{"formula": "ScAsS", "sg": "Pnma, No. 62", "xc": "r²SCAN shifted to the HSE06 gap", "refractive index at 589 nm for light polarized along a": 4.40, "refractive index n along [010] at λ = 589 nm": 5.08, "refractive index along the c axis at 589 nm": 3.69}
{"formula": "CsNbCl6", "sg": "C2/c", "xc": "r²SCAN+rVV10 shifted to the HSE06 gap", "refractive index n for 589 nm light polarised almost normal to the a–b plane": 2.11, "refractive index n along [010] at λ = 589 nm": 2.13, "RI at 589 nm (vibration direction 5° from a)": 2.14}
{"formula": "Li2Mg3GeSi", "sg": "R3m", "xc": "r²SCAN shifted to the HSE06 gap", "n_⊥c (λ = 589 nm)": 4.82, "refractive index along the c axis at 589 nm": 4.64}
{"formula": "C4H3N2O3PZn", "sg": "P21/c", "xc": "r²SCAN+rVV10 shifted to the HSE06 gap", "refractive index n along [010] at λ = 589 nm": 1.66, "n(589 nm) at 49° from c": 1.85, "RI at 589 nm (vibration direction 20° from a)": 1.90}
{"formula": "Na₄Fe₃AlO₈", "sg": "P1, No. 1", "xc": "r²SCAN+U shifted to the HSE06 gap", "n(589 nm) at 17° from c": 1.79, "RI at 589 nm (vibration direction 13° from a)": 1.80, "refractive index at 589 nm in a direction 21° from the b axis": 1.81}
{"formula": "BaCu₂(PO₄)₂", "sg": "P-1, No. 2", "xc": "r²SCAN shifted to the HSE06 gap", "refractive index at 589 nm in a direction 60° from the b axis": 1.72, "n(589 nm) at 17° from c": 1.80, "RI at 589 nm (vibration direction 30° from a)": 1.86}
{"formula": "BaScPuO₆", "sg": "P-31c, No. 163", "xc": "r²SCAN shifted to the HSE06 gap", "n_⊥c (λ = 589 nm)": 2.22, "refractive index along the c axis at 589 nm": 2.05}
{"formula": "CsH5I2O6F4", "sg": "P21/c", "xc": "r²SCAN shifted to the HSE06 gap", "refractive index n along [010] at λ = 589 nm": 1.67, "n(589 nm) at 20° from c": 1.68, "RI at 589 nm (vibration direction 19° from a)": 1.75}
{"formula": "InSn₂Br₅", "sg": "I4/mcm, No. 140", "xc": "r²SCAN+rVV10 shifted to the HSE06 gap", "n_⊥c (λ = 589 nm)": 2.69, "refractive index along the c axis at 589 nm": 2.56}
{"formula": "PaP₂S₆", "sg": "P4₂/m, No. 84", "xc": "r²SCAN+rVV10 shifted to the HSE06 gap", "n_⊥c (λ = 589 nm)": 2.31, "refractive index along the c axis at 589 nm": 2.46}
{"formula": "KHg₂RuBr₈", "sg": "P-1, No. 2", "xc": "r²SCAN+rVV10 shifted to the HSE06 gap", "refractive index at 589 nm in a direction 10° from the b axis": 2.05, "RI at 589 nm (vibration direction 37° from a)": 2.33, "n(589 nm) at 49° from c": 2.41}
{"formula": "SbAsTeSe₂", "sg": "R3m, No. 160", "xc": "r²SCAN+rVV10 shifted to the HSE06 gap", "n_⊥c (λ = 589 nm)": 5.39, "refractive index along the c axis at 589 nm": 6.58}
{"formula": "C₁₂H₁₁N₃O₃", "sg": "P-1, No. 2", "xc": "r²SCAN+rVV10 shifted to the HSE06 gap", "n(589 nm) at 41° from c": 1.52, "RI at 589 nm (vibration direction 34° from a)": 1.96, "refractive index at 589 nm in a direction 47° from the b axis": 2.44}
{"formula": "PbPaCl₆", "sg": "C2/m, No. 12", "xc": "r²SCAN+rVV10 shifted to the HSE06 gap", "refractive index n along [010] at λ = 589 nm": 1.79, "n(589 nm) at 23° from c": 1.85, "RI at 589 nm (vibration direction 38° from a)": 1.88}
{"formula": "Na₂AgPdF₆", "sg": "P1, No. 1", "xc": "r²SCAN shifted to the HSE06 gap", "refractive index at 589 nm in a direction 16° from the b axis": 2.48, "RI at 589 nm (vibration direction 47° from a)": 2.32, "n(589 nm) at 39° from c": 2.75}
{"formula": "InAlF₄", "sg": "C2/c, No. 15", "xc": "r²SCAN shifted to the HSE06 gap", "refractive index n at 589 nm for polarisation normal to (100)": 1.74, "refractive index n along [010] at λ = 589 nm": 1.92, "refractive index along the c axis at 589 nm": 2.06}
{"formula": "C8H16CuF6N4O4V", "sg": "P2/c", "xc": "r²SCAN+rVV10 shifted to the HSE06 gap", "refractive index at 589 nm for light polarized along a": 1.59, "refractive index n along [010] at λ = 589 nm": 1.65, "refractive index along the c axis at 589 nm": 1.66}
{"formula": "NaNd2CuS4", "sg": "Cmcm", "xc": "r²SCAN shifted to the HSE06 gap", "refractive index at 589 nm for light polarized along a": 2.61, "refractive index n along [010] at λ = 589 nm": 2.57, "refractive index along the c axis at 589 nm": 2.73}
{"formula": "CuAuI₂", "sg": "Pm, No. 6", "xc": "r²SCAN+rVV10 shifted to the HSE06 gap", "RI at 589 nm (vibration direction 38° from a)": 2.46, "refractive index n along [010] at λ = 589 nm": 2.60, "n(589 nm) at 35° from c": 3.04}
{"formula": "Na₂Li₂PbO₄", "sg": "C2/m, No. 12", "xc": "r²SCAN shifted to the HSE06 gap", "RI at 589 nm (vibration direction 14° from a)": 1.85, "refractive index n along [010] at λ = 589 nm": 1.89, "n(589 nm) at 52° from c": 1.95}
{"formula": "AlTeI", "sg": "C2/m", "xc": "r²SCAN shifted to the HSE06 gap + SOC", "RI at 589 nm (vibration direction 57° from a)": 2.36, "n(589 nm) at 31° from c": 2.48, "refractive index n along [010] at λ = 589 nm": 2.50}
{"formula": "CaLaAgS₃", "sg": "Pnma, No. 62", "xc": "r²SCAN shifted to the HSE06 gap", "refractive index at 589 nm for light polarized along a": 2.67, "refractive index n along [010] at λ = 589 nm": 2.66, "refractive index along the c axis at 589 nm": 2.69}
{"formula": "C₁₆H₁₆CuN₂O₅", "sg": "P-1, No. 2", "xc": "r²SCAN+rVV10 shifted to the HSE06 gap", "RI at 589 nm (vibration direction 15° from a)": 1.59, "n(589 nm) at 21° from c": 1.83, "refractive index at 589 nm in a direction 34° from the b axis": 1.85}
{"formula": "FrCuF₃", "sg": "I4/mcm, No. 140", "xc": "r²SCAN shifted to the HSE06 gap", "n_⊥c (λ = 589 nm)": 1.59, "refractive index along the c axis at 589 nm": 1.73}